HSE06 on r²SCAN geometries run on a-InGaZnO4, In atom (bonded to 4 O; to 5 O without the defect; 2.52 Å from the defect) at an O vacancy (charge +2; the missing O was bonded to 3 In and 1 Ga; nearest metals Ga at 2.1 Å, In at 2.3 Å, In at 2.4 Å, In at 2.5 Å and Zn at 3.1 Å) (remark: such values missed their lab check, which had only other elements; a learned potential made the glass; includes a lasting rearrangement of the glass) finished: C_Q(¹¹⁵In) = 320 MHz